First-principles data

r²SCAN run on Sr₂Cu₂Sn [C2/c] finished: ε2^inter(3 eV) = 7.7, ε2^inter(5 eV) = 5.5
r²SCAN run on CaGa₄ [C2/m] finished: ε2^inter(0.5 eV) = 93, ε2^inter(0.75 eV) = 69, ε2^inter(1 eV) = 35, ε2^inter(1.25 eV) = 28, ε2^inter(1.5 eV) = 30, ε2^inter(2 eV) = 29
r²SCAN run on Y₂Rh₃Al [R3̄m] finished: ε2^inter(3 eV) = 14, ε2^inter(5 eV) = 6.4
r²SCAN run on La₂Ga₃Si [Pmm2] finished: ε2^inter(0.5 eV) = 11, ε2^inter(0.75 eV) = 6.4, ε2^inter(1 eV) = 12, ε2^inter(1.25 eV) = 25, ε2^inter(1.5 eV) = 34, ε2^inter(2 eV) = 16